First-principles data

Al4C3 [P-3m1, no. 164] by r2SCAN meta-GGA => total magnetic moment per atom 0.00 μ_B/atom
Al2TiO5 [P-1] by HSE06 hybrid DFT => total magnetic moment per atom 0.00 μ_B/atom
ZrBeSi [P63/mmc, no. 194] by r2SCAN meta-GGA => total magnetic moment per atom 0.00 μ_B/atom
Na3B7O12 [F-43c, no. 219] by r2SCAN meta-GGA => total magnetic moment per atom 0.00 μ_B/atom
LaBiO3 [R3c, no. 161] by HSE06 hybrid DFT => total magnetic moment per atom 0.00 μ_B/atom
LiAl3H [P4/nmm, no. 129] by r2SCAN meta-GGA => total magnetic moment per atom 0.00 μ_B/atom
NaBiCl4 [P21212] by r2SCAN+rVV10 => total magnetic moment per atom 0.00 μ_B/atom
Ni4TaNb3Sb4O24 [P2, no. 3] by r2SCAN+U => total magnetic moment per atom 0.00 μ_B/atom
Ti4Ru7As6 [Im-3m, no. 229] by r2SCAN meta-GGA (remark: the magnetic order is undecided) => total magnetic moment per atom 0.00 μ_B/atom
Al3CrZr24N32 [P-3m1, no. 164] by r2SCAN meta-GGA (remark: the magnetic order is undecided) => total magnetic moment per atom 0.04 μ_B/atom
MgBe4S5 [I-4, no. 82] by r2SCAN+rVV10 => total magnetic moment per atom 0.00 μ_B/atom
KCuO2 [Immm, no. 71] by r2SCAN+U => total magnetic moment per atom 0.00 μ_B/atom